| formula | symmetry | system | theory | remark | result |
|---|---|---|---|---|---|
| monoclinic HfO2 | - | (C_O + N_O) complex, charge +1, on the O site with 3 Hf at 2.04 to 2.14 Å, atom: Hf with 5 O at 2.10 to 2.16 Å, 1 N at 2.12 Å and 1 C at 2.31 Å, 2.1 Å from the defect | PBEsol ΔSCF on r²SCAN geometries | such values missed their lab check, which had only other elements; the frozen core may make Hf's shifts 10 to 20% too large | Hf 4f core-level shift relative to the perfect crystal -0.35 eV |
| HfO4Zr | Pc, No. 7 | (O_i + O_i) complex, polar orthorhombic phase, Hf and Zr in alternate (001) planes, charge +2, on the O site with 2 Hf at 2.04 to 2.13 Å and 1 Zr at 2.17 Å and the O site with 2 Zr at 2.04 to 2.16 Å and 1 Hf at 2.13 Å, atom: Hf with 8 O at 2.01 to 2.69 Å, 2.1 Å from the defect | HSE06 ΔSCF on r²SCAN geometries | such values missed their lab check, which had only other elements; the frozen core may make Hf's shifts 10 to 20% too large | Hf 4f core-level shift relative to the perfect crystal 0.38 eV |
| stack of HfO2 (monoclinic, (010) orientation) between TiN(001) electrodes with its oxygen content raised by 7.5 atoms/nm² | - | Hf atom (bonded to 7 O at 2.04 to 2.38 Å; 2.1 Å from the defect's centre; 3.2 Å into the monoclinic HfO2(010) from the electrode's outer plane) at an O vacancy (2.1 Å into the monoclinic HfO2(010) from the electrode's outer plane) in a stack | r²SCAN ΔSCF | atoms' shifts narrowly missed their lab check; one small model of the interface; includes a wider rearrangement of the stack; the shift's zero is unsure by a few tenths of an eV; the frozen core made Hf's shifts 21% too large in test molecules | ΔBE(Hf 4f) vs. the defect-free m-HfO2(010) mean at 3–5.5 Å from the metal 0.39 eV |
| InGaZnO4 | P2/m | Hf on In's site next to Zn on Ga's site, Ga and Zn ordered in rows, charge 0, on the In site with 6 O at 2.17 to 2.23 Å, atom: Hf with 7 O at 2.07 to 2.35 Å, part of the defect | PBEsol ΔSCF on r²SCAN geometries | such values missed their lab check, which had only other elements; the frozen core may make Hf's shifts 10 to 20% too large | Hf 4f core-level binding energy shift relative to substitutional Hf on the Ga site in charge state +1 -0.08 eV |
| HfO2/SiO2/Si(110) | - | Hf atom (bonded to 6 O at 1.96 to 2.17 Å; 1.4 Å into the amorphous HfO2 from the SiO2/HfO2 interface nearest the channel's lower face) in a stack | HSE06 ΔSCF | atoms' shifts narrowly missed their lab check; one small model of the interface; a final state kept from drawing electrons into an empty level; the frozen core made Hf's shifts 21% too large in test molecules | Hf 4f XPS peak shift towards higher binding energy from the average position inside the amorphous HfO2 0.03 eV |
| zircon-type HfO4Si | - | point defect Al_Si, charge -1, atom: Hf with 8 O at 2.13 to 2.29 Å, 3.0 Å from the defect | HSE06 ΔSCF on r²SCAN geometries | such values missed their lab check, which had only other elements; the frozen core may make Hf's shifts 10 to 20% too large | Hf 4f core-level shift relative to the perfect crystal -0.53 eV |
| amorphous HfO2/amorphous Al2O3 heterostructure | - | Hf atom (bonded to 7 O at 2.04 to 2.38 Å; 2.9 Å from the defect's centre; 3.2 Å into the amorphous HfO2 from the interface) at an O vacancy (charge +2; 1.7 Å into the amorphous HfO2 from the interface) in a stack | r²SCAN ΔSCF on HSE06 geometries | atoms' shifts narrowly missed their lab check; one small model of the interface; includes a wider rearrangement of the stack; the frozen core made Hf's shifts 21% too large in test molecules | Hf 4f binding energy shift relative to the average inside the defect-free amorphous HfO2 0.66 eV |
| o-Hf0.5Zr0.5O2(100) on a-SiO2 | - | Hf atom (bonded to 6 O at 2.11 to 2.34 Å; 2.0 Å from the defect's centre; 4.0 Å into the orthorhombic Hf0.5Zr0.5O2 from the interface) at an O vacancy (charge 0; 3.0 Å into the orthorhombic Hf0.5Zr0.5O2 from the interface) in a stack | PBEsol ΔSCF on HSE06 geometries | atoms' shifts narrowly missed their lab check; one small model of the interface; the alloy is an ordered stand-in; the frozen core made Hf's shifts 21% too large in test molecules | core-level Hf 4f binding-energy shift (relative to the mean line inside the orthorhombic Hf0.5Zr0.5O2 without the defect) -0.53 eV; initial-state part of the Hf 4f shift (relative to the mean line inside the orthorhombic Hf0.5Zr0.5O2 without the defect) -0.09 eV; final-state part of the Hf 4f CLS vs. the mean line in the interior of defect-free o-Hf0.5Zr0.5O2 -0.44 eV |
| amorphous HfO2 on amorphous InGaZn4O7 | - | Hf atom (bonded to 7 O at 2.04 to 2.63 Å; 3.1 Å into the amorphous HfO2 from the interface) in a stack | r²SCAN ΔSCF on HSE06 geometries | atoms' shifts narrowly missed their lab check; one small model of the interface; the frozen core made Hf's shifts 21% too large in test molecules | Hf 4f XPS peak shift towards higher binding energy from the average position inside the amorphous HfO2 -0.13 eV |
| amorphous HfO2/amorphous In3GaZn2O8 heterostructure | - | Hf atom (bonded to 6 O at 1.98 to 2.51 Å; 2.5 Å from the defect's centre; 2.5 Å into the amorphous HfO2 from the interface) at interstitial H (charge +1; 0.2 Å into the amorphous HfO2 from the interface) in a stack | PBEsol ΔSCF on HSE06 geometries | atoms' shifts narrowly missed their lab check; one small model of the interface; the frozen core made Hf's shifts 21% too large in test molecules | Hf 4f binding energy shift relative to the average inside the defect-free amorphous HfO2 0.56 eV; Hf 4f ΔBE (initial-state part, ref. mean BE inside a-HfO2 without the defect) 0.57 eV; final-state shift ΔEFS(Hf 4f) vs. the mean line inside a-HfO2 without the defect -0.01 eV |